4H-SiC(0001), with one OH on each top Si atom, reaction O-H* + SiMe3(NMe2) → O-SiMe3* + HNMe2 (first ligand exchange), surface cell area 0.98 nm² by r2SCAN+rVV10 (remark: on the hexagonally stacked one of this polytype's two terraces) -> length of the new Si-O bond in the product 1.66 Å
adsorbed (CH₃)₃CN on Si-terminated Mo₃Si(110) by RPBE//rev-vdW-DF2 (remark: the same calculation in rev-vdW-DF2 missed its lab check) -> formation energy (against CH4(g), NH3(g) and H2(g)) 3.60 eV
wurtzite gallium nitride, complex formed by a gallium-site vacancy and silicon substituting for gallium (V_Ga–Si_Ga), charge +1, spin 3/2, about C1 symmetry, nucleus: Ga with 4 N at 1.92 to 1.98 Å, 4.75 Å from the atom with the most spin by HSE06 hybrid DFT (remark: a state with opposed spins is lower; the ground state is unsure) -> quadrupole coupling eQVzz/h of ⁶⁹Ga -15.2 MHz, field-gradient asymmetry η 0.39, net spin on the atom (in its Voronoi cell) -0.006 electrons, net s spin on the atom (in its PAW sphere) -0.006 electrons, net p spin on the atom (in its PAW sphere) -0.012 electrons, net d spin on the atom (in its PAW sphere) 0.008 electrons
methyl-functionalized amorphous SiO₂ (model of SiOCH) with 2.8 Si-CH₃/nm² and 1.4 OH/nm², reaction OH* + aniline → NHPh* + H2O, 1.45 nm² surface unit cell by r2SCAN+rVV10 (remark: one patch of a glass that a learned potential made; the slab may have a lower form) -> H-O distance at the transition state (a bond that the reaction forms) 1.21 Å, Si-N distance at the transition state (a bond that the reaction forms) 1.84 Å, N-H distance at the transition state (a bond that the reaction breaks) 1.30 Å, Si-O distance at the transition state (a bond that the reaction breaks) 1.95 Å, lower bound on the transition state's imaginary frequency 1103 cm-1
bare AlN(101̄0) surface, F atom (bonded to W; F-W 1.82 Å; one of 2 alike) of intact adsorbed WF6, θ = 1.08 nm⁻² by r2SCAN on r2SCAN+rVV10 geometries (remark: partly dissociated, with a bond stretched by over 18%; at best metastable, as a reacted form is lower) -> Bader charge of F (ground state) -0.55 e
Pt (111), bare, reaction Mo(CO)6 → Mo(CO)5* + CO*, 1.07 nm² surface unit cell by RPBE//r2SCAN+rVV10 (remark: not checked against measurements; its electronic state is in doubt) -> reaction energy (from the separated reactants to the adsorbed products, with the surface annealed) -0.99 eV
electron-attachment-induced NH₂ loss from gas-phase SnF₃(NH₂) giving SnF₃⁻ by ωB97M-V//ωB97X-D3(BJ) (remark: not checked against measurements) -> thermochemical threshold energy at 0 K -1.04 eV
diamond cubic silicon (space group Fd3̄m), native silicon interstitial (Siᵢ), charge -1, C2v symmetry, local vibrational mode: the only one, mainly a stretch of Si-Si by r2SCAN meta-GGA -> harmonic wavenumber 538 cm-1, harmonic wavenumber (64-site cell, one k-point) 552 cm-1, harmonic wavenumber (³⁰Si in place of ²⁸Si at the defect's Si) 535 cm-1
isolated Mg⁰–P⁰ atom pair, lowest-lying state found, measured from the free-atom dissociation limit by scalar-relativistic LDA (remark: not checked against measurements) -> interaction energy (0.125 Å apart) 9264.5 eV, interaction energy (0.15 Å apart) 6826.0 eV, interaction energy (0.2 Å apart) 4015.6 eV, interaction energy (0.25 Å apart) 2524.5 eV, interaction energy (0.3 Å apart) 1679.3 eV, interaction energy (0.35 Å apart) 1177.7 eV
a-HfO₂ with a surface OH coverage of 6.7 per nm², bis(ethylcyclopentadienyl)ruthenium adsorbed on a full inhibitor layer of ethanol (bound by EtOH + OH* → C2H5O* + H2O; 5.9 per nm²), 1.19 nm² surface unit cell by transition-state theory on r2SCAN+rVV10 (remark: not checked against measurements; one patch of a glass that a learned potential made; with estimated vibrations) -> Arrhenius activation energy of molecular desorption (250 °C) 0.67 eV, log10 of the prefactor of molecular desorption in s⁻¹ (250 °C) 18.2, log10 of the rate constant of molecular desorption in s⁻¹ (150 °C) 10.3, log10 of the rate constant of molecular desorption in s⁻¹ (250 °C) 11.8, log10 of the rate constant of molecular desorption in s⁻¹ (350 °C) 12.8
antipolar o-ZrO₂ (Pbca) containing 3.12% Al and 3.12% Y on a cation basis plus compensating V_O on 1.56% of the O sublattice, fully relaxed, single Zr₃₀AlYO₆₃ SQS by DFT-LDA (remark: not checked against measurements) -> theoretical band gap (counting any defect levels) 3.72 eV
tetragonal (P42/nmc) Hf0.5Zr0.5O2 with Gd on 12.5% of the cation sites and compensating vacancies on 3.12% of the O sites, stress-free, one quasi-random Hf14Zr14Gd4O62 cell by DFT-LDA (remark: the same calculation in r2SCAN+rVV10 missed its lab check; the tetragonal cell is distorted, and is tetragonal only on average; nearer to cubic than to tetragonal) -> energy relative to the polar Pca21 phase -40.3 meV per formula unit
the gas-phase ion-pair formation e⁻ + RuF(CO)2 → RuF(CO)⁻ + CO⁺ + e⁻ by PBE0-D3(BJ)//ωB97X-D3(BJ) (remark: not checked against measurements) -> thermochemical threshold energy at 0 K 14.12 eV
dissociative (e,2e) reaction of gas-phase InH₃(AsH₃) leading to neutral InH₂(AsH₃) and the H⁺ ion by CCSD(T)//ωB97X-D3(BJ) (remark: not checked against measurements) -> thermochemical threshold energy at 0 K 16.70 eV
C (space group Fd-3m), interstitial Li, charge +1, no free-carrier scattering, 1e20 defects/cm³, 300 K, relaxation-time approximation by HSE06 (partly with r2SCAN force constants) + T-matrix and Boltzmann transport (remark: the same calculation in r2SCAN missed its lab check on dopants that give free carriers; from a small supercell, whose images affect the defect strongly) -> phonon frequency (below which 50% of the heat is carried) 9.0 THz, phonon mean free path (below which 50% of the heat is carried) 1000 nm
gaseous NiS, name: nickel monosulfide by ωB97X-D3(BJ) -> Hirshfeld charge on the Ni atom 0.25 e, Hirshfeld charge on the S atom -0.25 e, Hirshfeld spin population on the Ni atom 1.11, Hirshfeld spin population on the S atom 0.89
gas-phase dissociation CNMe⁺ → CH2NC + H⁺, parent molecule: methyl isocyanide by ωB97M-V//ωB97X-D3(BJ) (remark: not checked against measurements) -> dissociation energy at 0 K 6.05 eV
AlClI3 adsorbed on Al/Ir-terminated IrAl(110) by optB88-vdW//rev-vdW-DF2 (remark: the same calculation in rev-vdW-DF2 missed its lab check; a bond is so stretched that an adsorbate may be little more than its pieces; some starts fell apart, so it may be short-lived) -> formation energy (against Al(s), HCl(g), HI(g) and H2(g)) -7.39 eV
beta-gallium oxide, native oxygen interstitial (Oᵢ), charge -1, spin 1/2, about Ci symmetry, nucleus: O with 2 Ga at 2.00 Å and 2 O at 2.13 Å, part of the defect and with the most spin by r2SCAN on HSE06 geometries (remark: this charge is never the stable one) -> quadrupole coupling eQVzz/h of ¹⁷O -9.10 MHz, net spin on the atom (in its Voronoi cell) 0.660 electrons
amorphous InGaZnO4 of low density (4.75 g/cm³), O atom (bonded to 1 Ga and 2 Zn at 1.87 to 1.98 Å), defect-free, quenched sample 4 by HSE06 on r2SCAN geometries (remark: such values missed their lab check; a learned potential made the glass) -> quadrupole coupling C_Q of ¹⁷O 4.66 MHz
CuAl₂ (copper dialuminide) (space group I4/mcm), unsupported 0.5-nm-thick nanosheet with (100) faces, made, 5-layer slab, Al-terminated on both sides, outermost Al–Al interlayer spacing 1.09 Å before relaxation, transport along [010] at 300 K by r2SCAN meta-GGA (remark: not checked against measurements) -> ballistic conductance per width (Fermi level shifted by -0.2 eV) 8.93 G₀/nm, ballistic conductance per width (Fermi level shifted by -0.1 eV) 9.01 G₀/nm, ballistic conductance per width (Fermi level shifted by +0.1 eV) 7.85 G₀/nm, ballistic conductance per width (Fermi level shifted by +0.2 eV) 7.57 G₀/nm
Cl atom transfer from adsorbed CH₃Cl to the Si-terminated TaSi₂(101̄2) surface, leaving CH₃* by rev-vdW-DF2 (remark: not checked against measurements) -> reaction energy (each species adsorbed separately) -1.82 eV
reaction CH3C(CH2)C(CH2)(CH3)O* → dmbd* + O* on Ru(10-11), dmbd: 2,3-dimethylbutadiene by harmonic transition-state theory on RPBE//rev-vdW-DF2 -> log10 of the forward rate constant in s⁻¹ (200 °C) 8.0, log10 of the forward rate constant in s⁻¹ (300 °C) 8.9, log10 of the forward rate constant in s⁻¹ (400 °C) 9.6, log10 of the backward rate constant in s⁻¹ (300 °C, per site at unit coverages) -2.6
decomposition of adsorbed Al(CH₃CH(CH₂)CH₃)I2 to adsorbed AlI₂ and CH₃CH(CH₂)CH₃ on aluminum-terminated Al₃Ti(110) by harmonic transition-state theory on RPBE//rev-vdW-DF2 (remark: an adsorbate has partly split) -> log10 of the forward rate constant in s⁻¹ (200 °C) 7.7, log10 of the forward rate constant in s⁻¹ (300 °C) 8.5, log10 of the forward rate constant in s⁻¹ (400 °C) 9.0
amorphous gallium-zinc oxide (1:1 Ga:Zn), O atom (bonded to 1 Ga and 2 Zn; 3.06 Å from the defect) at an O vacancy holding two H (charge +2; as one H on metal and a hydroxyl; the missing O was bonded to 2 Ga and 2 Zn; nearest metals Ga at 1.8 Å, Zn at 2.6 Å, Zn at 2.9 Å, Ga at 3.0 Å and Zn at 3.1 Å) by r2SCAN meta-GGA (remark: not checked against measurements; a learned potential made the glass; without the cell's charged background, about 0.2 eV higher per unit of positive charge; with the core hole its sign may differ) -> initial-state O 1s binding-energy shift (relative to its element's mean in the defect-free film) -0.41 eV, initial-state O 1s binding-energy shift (relative to the same atom without the defect) -0.04 eV
OH adlayer on the Co/Si-terminated CoSi₂(110) surface, 1.21 nm² surface supercell by rev-vdW-DF2 -> work function (0.8 per nm²) 4.80 eV, mean Bader charge per adsorbate (0.8 per nm²) -0.86 e, work function (3.3 per nm²) 4.21 eV, mean Bader charge per adsorbate (3.3 per nm²) -0.81 e, work function (8.2 per nm²) 3.80 eV, mean Bader charge per adsorbate (8.2 per nm²) -0.78 e
antipolar orthorhombic Pbca ZrO₂, in-plane lattice fixed to the polar phase's (111) plane at +2% biaxial strain, most stable orientation of this phase by HSE06 on r2SCAN+rVV10 geometries (remark: not checked against measurements) -> theoretical band gap 5.31 eV
vacancy-compensated Cr-doped Pca2₁ HfO₂, Cr on 18.8% of cation sites and vacancies on 4.69% of O sites, fully relaxed, single Hf₂₆Cr₆O₆₁ SQS by r2SCAN meta-GGA (remark: not checked against measurements) -> lattice constant a 5.199 Å, lattice constant b 5.009 Å, lattice constant c 5.038 Å
β-palladium(II) chloride by optB88-vdW//rev-vdW-DF2 (remark: not checked against measurements; counts from a falsely ferromagnetic state of an element; has imaginary modes) -> harmonic free energy of formation at 200 °C (from solid Pd and Cl2 gas at 1 bar) -0.389 eV/atom, harmonic free energy of formation at 300 °C (from solid Pd and Cl2 gas at 1 bar) -0.335 eV/atom, harmonic free energy of formation at 400 °C (from solid Pd and Cl2 gas at 1 bar) -0.281 eV/atom
elementary step PF₂* + * → PF* + F* on Rh(211) by RPBE//rev-vdW-DF2 -> activation barrier from the adsorbed reactant 0.66 eV
amorphous Si3N4 with 4.3 NH2 and 4.3 NH per nm², HfCl4 adsorbed on a full inhibitor layer of butylamine (bound by BuNH2 → C4H11N*; 1.7 per nm²), less one molecule per cell,, 1.16 nm² cell, gas at 10 Pa by transition-state theory on ωB97M-V//r2SCAN+rVV10 (remark: not checked against measurements; one patch of a glass that a learned potential made; the slab has a lower form; with estimated vibrations) -> log10 of the equilibrium fractional coverage by the intact molecule, ignoring reactions (250 °C) 0.0
V_O defect in the interface region of a-Al₂O₃ on a-InGa₃Zn₂O₈, 2.6 Å into the amorphous InGa3Zn2O8 from interface 1, total charge 0, reaction: the O vacancy + H2 → 2 H on its cations by RPBE + transition-state theory with a kT/h prefactor (remark: one path at one site in one model; not checked against measurements) -> log10 of the zero-point-corrected forward rate per second (at 125 °C) -0.1, log10 of the zero-point-corrected forward rate per second (at 400 °C) 5.5, log10 of the zero-point-corrected reverse rate per second (at 125 °C) 2.3, log10 of the zero-point-corrected reverse rate per second (at 400 °C) 6.8